How well do first-principles methods describe Sm3CuGeS7 (P63)?

Density: calculated: r2SCANh 5.3 g/cm³; DFT (r2SCAN) 5.28 g/cm³; hybrid DFT (HSE06) 5.31 g/cm³ | lab: 5.3768 g/cm³ (hexagonal, calculated from X-ray cell); 5.382 g/cm³ (hexagonal, calculated from X-ray cell)